{"formula": "Pd(acac)2 precursor on bare Cu(111)", "case": "0.67 intact molecules per nm²", "xc": "r2SCAN+rVV10", "minimum Pd-Cu distance between adsorbate Pd and surface Cu [Å]": 2.96, "largest change in palladium-oxygen bond length on adsorption [Å]": 0.012}